Computed values

Calculations on the B interstitial in tantalum monocarbide in Fm-3m (most stable site, B next to 3 C and 1 Ta, B taken from α-rhombohedral B) with DFT-r2SCAN (remark: not checked against measurements) yield an energy of solution ΔE_sol (ZPE not included) of 3.98 eV.

Calculations on Ni on Ti's site in TiN in Fm-3m with DFT-r2SCAN (remark: not checked against measurements; may not be converged with the cell's size) yield a solution energy of Ni relative to bulk Ni and bulk Ti of 4.22 eV.

Calculations on S bound to a monovacancy in wolfram in Im-3m (S next to 9 W, including the vacancy's formation, S taken from H2S with release of H2) with DFT-r2SCAN (remark: not checked against measurements) yield an energy of solution ΔE_sol (ZPE not included) of 2.88 eV and a solution energy E_sol including zero-point energy of 2.77 eV.

Calculations on one Xe atom in a-Si₄O₅N₂ (at one cell's lowest site, centred 2.83 Å from the nearest atom of the undisturbed glass, closest contact Xe to O 3.00 Å) with PBE0-D3(BJ) on r²SCAN+rVV10 geometries (remark: not checked against measurements; a learned potential made the glass) yield an energy of solution from the gas phase (negative if energetically favourable) of 0.30 eV.

With DD-PBE0 on r²SCAN geometries, we obtain for an extra Cu atom in hydrogenated amorphous carbon (a-C:H) with 36% H (charge 0, mean over cells' lowest sites) (remark: not checked against measurements; the glass is a bond-switching model; the glass settled further in some cells) an E_sol vs. isolated Cu atom of -1.31 eV.

With RPBE on r²SCAN geometries, we obtain for the Si interstitial in dititanium nitride in P4₂/mnm (remark: not checked against measurements; a lower, disordered structure isn't counted; it pushes an atom of N off its site) a solution energy of Si relative to bulk Si of 2.92 eV.

Calculations on one CH4 molecule in hybrid organosilica glass (SiCOH) with CH₂ substituted for one in four bridging oxygens (simulation cell Si₃₂C₁₆O₄₈H₃₂) (at one cell's lowest site, centred 3.17 Å from the nearest atom of the undisturbed glass, closest contact H to H 2.69 Å) with PBE0-D3(BJ) on r²SCAN+rVV10 geometries (remark: not checked against measurements; the glass is a bond-switching model) yield an energy of solution from the gas phase (negative if energetically favourable) of -0.32 eV.

With RPBE on r²SCAN geometries, we obtain for a Mg-on-Al substitution in ruthenium monoaluminide in Pm-3m (remark: not checked against measurements) a solution energy of Mg relative to bulk Mg and bulk Al of 1.78 eV.

With rev-vdW-DF2 on r²SCAN+rVV10 geometries, we obtain for one Ar atom in hydrogenated amorphous silicon, with 10% H (modelled as H12Si108) (at one cell's lowest site, centred 2.57 Å from the nearest atom of the undisturbed glass, closest contact Ar to H 2.65 Å) (remark: not checked against measurements; a learned potential made the glass) an energy of solution from the gas phase (negative if energetically favourable) of -0.22 eV.

Calculations on the H interstitial in titanium monocarbide in Fm-3m (most stable site, H next to 1 C, H taken from H2 gas) with DFT-r2SCAN (remark: not checked against measurements) yield an energy of solution ΔE_sol (ZPE not included) of 0.95 eV and a solution energy E_sol including zero-point energy of 1.12 eV.

Calculations on one F atom captured by the Al monovacancy in Al₃Ru₂ in I4/mmm (the lowest of the inequivalent Al sites, F next to 4 Al and 1 Ru, including the vacancy's formation, F taken from F2 gas, removed Al referred to the pure element) with PBEsol on rescaled r²SCAN geometries (remark: not checked against measurements) yield an energy of solution ΔE_sol (ZPE not included) of 1.22 eV and a ΔE_sol (with r2SCAN ZPE correction) of 1.23 eV.

With HSE06 on r²SCAN geometries, we obtain for one excess Ba atom in hydrogenated a-SiN at 20 at.% H (charge +2, Fermi level at mid-gap, mean over cells' lowest sites) (remark: not checked against measurements; the glass is a bond-switching model; the guest binds to a flaw of the glass in some cells) an E_sol vs. isolated Ba atom of -3.45 eV.

Calculations on one HF molecule in organosilicate glass (SiCOH) with two methyl groups to three Si (modelled as Si27C18O45H54) (at one cell's lowest site, centred 2.37 Å from the nearest atom of the undisturbed glass, closest contact H to O 1.61 Å) with r²SCAN on r²SCAN+rVV10 geometries (remark: not checked against measurements; the glass is a bond-switching model) yield an energy of solution from the gas phase (negative if energetically favourable) of -0.45 eV.

With PBEsol on r²SCAN geometries, we obtain for one excess Ga atom in methyl-terminated silicate glass (SiCOH) having 2 methyl groups per 3 Si atoms (charge +1, Fermi level at mid-gap, mean over cells' lowest sites) (remark: not checked against measurements; the glass is a bond-switching model) a solution energy referenced to bulk Ga of 1.35 eV and an E_sol vs. isolated Ga atom of -1.72 eV.

Calculations on a Ru-on-N substitution in niobium mononitride in P-6m2 (rich limits set by the pure elements or spontaneous vacancies, ignoring other compounds) with RPBE on r²SCAN geometries (remark: not checked against measurements; may not be converged with the cell's size) yield a solution energy of Ru under Nb-rich conditions, relative to bulk Ru of 7.03 eV and a solution energy of Ru under N-rich conditions, relative to bulk Ru of 8.94 eV.

With DFT-r2SCAN, we obtain for an excess In atom in non-crystalline Si₂N₂O (charge 0, mean over cells' lowest sites) (remark: not checked against measurements; a learned potential made the glass; charge or spin leaves the guest in some cells; the guest binds to a flaw of the glass in some cells) a solution energy referenced to bulk In of 1.80 eV and an E_sol vs. isolated In atom of -0.59 eV.

With HSE06 on r²SCAN geometries, we obtain for an excess Mn atom in non-crystalline SiO₂ (charge +2, Fermi level at mid-gap, mean over cells' lowest sites) (remark: not checked against measurements; a learned potential made the glass) an E_sol vs. isolated Mn atom of -1.32 eV.

Calculations on a Ge-on-Ni substitution in nickel monosilicide in Pnma (rich limits set by the pure elements or spontaneous vacancies, ignoring other compounds) with optB86b-vdW on r²SCAN geometries (remark: not checked against measurements) yield a solution energy of Ge under Ni-rich conditions, relative to bulk Ge of 3.41 eV and a solution energy of Ge under Si-rich conditions, relative to bulk Ge of 2.43 eV.

Calculations on an excess Ir atom in non-crystalline W₃₉Si₂₃N₃₈ (relaxed from the largest voids, mean over sites) with PBEsol on r²SCAN geometries (remark: not checked against measurements; a learned potential made the glass; the glass settled further at some sites) yield a solution energy referenced to bulk Ir of 0.19 eV.

Calculations on the C interstitial in purple gold in Fm-3m (most stable site, C next to 4 Al and 1 Au, C taken from CH4 with release of H2) with r²SCAN+rVV10 on rescaled r²SCAN geometries (remark: not checked against measurements) yield an energy of solution ΔE_sol (ZPE not included) of 4.43 eV and a ΔE_sol (with r2SCAN ZPE correction) of 3.86 eV.

Calculations on one Ar atom in amorphous SiCN:H dielectric whose H atomic fraction is 39% (represented by Si₃₆N₂₂C₂₈H₅₄) (at one cell's lowest site, centred 2.94 Å from the nearest atom of the undisturbed glass, closest contact Ar to H 2.95 Å) with r²SCAN+rVV10 (remark: not checked against measurements; the glass is a bond-switching model) yield an energy of solution from the gas phase (negative if energetically favourable) of -0.26 eV and a solution-energy zero-point correction ΔE_ZPE of 0.01 eV.

Calculations on an excess Ru atom in non-crystalline MgSiO₃ (charge +1, Fermi level at mid-gap, mean over cells' lowest sites) with DD-PBE0 on r²SCAN geometries (remark: not checked against measurements; a learned potential made the glass; the glass settled further in some cells) yield an E_sol vs. isolated Ru atom of -2.66 eV.

With optB86b-vdW on r²SCAN geometries, we obtain for a Ru-on-Ta substitution in TaTiN₂ in I4₁/amd (an ordered alloy) (remark: not checked against measurements) a solution energy of Ru relative to bulk Ru and bulk Ta of 3.47 eV.

Calculations on one Ne atom in amorphous SiOCN with 11% H (modelled as Si40O40N18C10H14) (at one cell's lowest site, centred 2.65 Å from the nearest atom of the undisturbed glass, closest contact Ne to H 2.65 Å) with PBE0-D3(BJ) on r²SCAN+rVV10 geometries (remark: not checked against measurements; the glass is a bond-switching model) yield an energy of solution from the gas phase (negative if energetically favourable) of -0.09 eV.

With PBEsol on r²SCAN geometries, we obtain for a Ta-on-W substitution in ditungsten nitride in I4₁/amd (remark: not checked against measurements; the host's order may not be its lowest) a solution energy of Ta relative to bulk Ta and bulk W of -1.43 eV.

Calculations on an additional molybdenum atom in an amorphous Si-rich SiN:H matrix with 13 atomic percent hydrogen (charge 0, mean over cells' lowest sites) with DD-PBE0 on r²SCAN geometries (remark: not checked against measurements; the glass is a bond-switching model) yield an E_sol vs. isolated Mo atom of -3.32 eV.

With optB86b-vdW on r²SCAN geometries, we obtain for Zr on Cu's site in CuAl2 in I4/mcm (rich limits set by the pure elements or spontaneous vacancies, ignoring other compounds) (remark: not checked against measurements) a solution energy of Zr under Cu-rich conditions, relative to bulk Zr of 1.54 eV and a solution energy of Zr under Al-rich conditions, relative to bulk Zr of 1.06 eV.

Calculations on an extra In atom in silicon-rich hydrogenated amorphous silicon nitride (SiN:H) with 13% H (charge 0, mean over cells' lowest sites) with PBEsol on r²SCAN geometries (remark: not checked against measurements; the glass is a bond-switching model; charge or spin leaves the guest in some cells) yield a solution energy referenced to bulk In of 1.65 eV and an E_sol vs. isolated In atom of -1.08 eV.

Calculations on a single Al interstitial in H-free a-SiOC containing 9% C (charge +2, Fermi level at mid-gap, mean over cells' lowest sites) with PBEsol on r²SCAN geometries (remark: not checked against measurements; the glass is a bond-switching model; the glass settled further in some cells) yield a solution energy referenced to bulk Al of 2.17 eV and an E_sol vs. isolated Al atom of -1.64 eV.

Calculations on one NH3 molecule in amorphous silicon oxyfluoride (SiOF) whose F atomic fraction is 7% (represented by Si₃₆F₈O₆₈) (at one cell's lowest site, centred 2.38 Å from the nearest atom of the undisturbed glass, closest contact N to Si 2.05 Å) with r²SCAN on r²SCAN+rVV10 geometries (remark: not checked against measurements; the glass is a bond-switching model) yield an energy of solution from the gas phase (negative if energetically favourable) of -0.41 eV.

With r²SCAN+rVV10, we obtain for one HF molecule in borophosphosilicate glass with three B and two P to 14 Si (modelled as Si28B6P4O75) (at one cell's lowest site, centred 2.08 Å from the nearest atom of the undisturbed glass, closest contact H to O 1.31 Å) (remark: not checked against measurements; the glass is a bond-switching model; for the intact gas, which may also react with the glass) an energy of solution from the gas phase (negative if energetically favourable) of -0.77 eV and a solution-energy zero-point correction ΔE_ZPE of 0.06 eV.

Calculations on an Al atom inserted into amorphous SiOCN containing 11% H (charge +1, Fermi level at mid-gap, mean over cells' lowest sites) with DFT-r2SCAN (remark: not checked against measurements; the glass is a bond-switching model) yield a solution energy referenced to bulk Al of 0.51 eV and an E_sol vs. isolated Al atom of -3.08 eV.